First-principles data

r2SCAN predicts that SnBe2GeP4 in I-4 has a bulk modulus K of 84 GPa.
r2SCAN gives Zn3PtYSr2K in P3m1 a bulk modulus K of 21 GPa.
r2SCAN predicts that In3Hf6N4 in P-6m2 has a bulk modulus K of 161 GPa.
r²SCAN+rVV10 gives K2Rb2OCl2 in I4/mmm a bulk modulus K of 20 GPa.
r²SCAN+rVV10 predicts that BiZr4Te3 (bismuth zirconium telluride) in Pmmn has a bulk modulus K of 50 GPa.
r2SCAN gives AlHfF7 (aluminum hafnium fluoride) in Pnma a bulk modulus K of 100 GPa.
r2SCAN predicts that LiBaAs in P-6m2 has a bulk modulus K of 37 GPa.
r2SCAN gives Cu3AuH (copper gold hydride) in Pm-3m a bulk modulus K of 160 GPa.